Computed values

intermetallic YSc14Zr (space group P4/mmm) by r²SCAN → largest sphere-integrated spin magnetisation 0.67 μB, relative energy of the lowest-lying non-altermagnetic spin structure (lowest altermagnet taken as zero) -80 meV per magnetic atom
Ti5Sn2C3 (titanium tin carbide) (space group R-3m) by r²SCAN → G 114 GPa, Young modulus 277 GPa, Poisson's ratio 0.21, mass per unit volume 6.12 g cm⁻³, bulk modulus −V(∂P/∂V) 160 GPa, elastic anisotropy index Aᵁ 0.01